{"formula": "Si₀.₈₁₂₅Ge₀.₁₈₇₅/Si₀.₀₆₂₅Ge₀.₉₃₇₅ heterojunction, pseudomorphic on Si₀.₈₁₂₅Ge₀.₁₈₇₅(001)", "xc": "HSE06 with spin–orbit coupling", "electron barrier from the first layer into the second [eV]": 0.332, "hole barrier from the first layer into the second [eV]": -0.778, "calculated first layer's gap [eV]": 1.04, "calculated second layer's gap [eV]": 0.591}
{"formula": "bilayer LiReO₂F₄", "xc": "r²SCAN+rVV10", "remark": "this method failed a lab check: normal stiffness", "normal stiffness [GPa/nm]": 69.2}